First-principles data

1. WVNbTa (F-43m, No. 216), (1 1 0) slab, 9.0 Å slab: DFT-r2SCAN calculated VBM–CBM gap 0.0 eV
2. NiCo5Rh2 (R3m, No. 160): SevenNet-0 (machine-learned potential) bulk modulus K 245 GPa
3. InPd5Se (P4/mmm, No. 123), Sn substitutional on In, sublattice concentration 1/4: MACE-MPA-0 (machine-learned potential) substitutional energy 0.0 eV
4. Bi5SbS4Te5 (Cm), sheet, 2 layers: r2SCAN+D3(BJ) energy of cleavage 0.3 J/m^2
5. Mo3Hf2Si4 (P21/c, No. 14), (0 1 0) slab, 6.7 Å slab: DFT-r2SCAN ⟨dNN⟩ 2.511 angstrom, vertical distance between the film's topmost and bottommost nuclei 5.186 angstrom, shortest interatomic distance 2.372 angstrom
6. GaCuZr (P-6m2, No. 187): MACE-MPA-0 (machine-learned potential) mean atomic volume 17 A^3/atom
7. NbAu2 (P6/mmm), Mn substituting for Nb, 1 in 9: r2SCAN+rVV10 (remark: doubtful) substitutional energy 0.4 eV
8. GaNiPtSc (P63mc, No. 186): DFT-PBEsol frequency of the lowest Γ-point optical mode (negative values denote imaginary frequencies) 70.62 cm^-1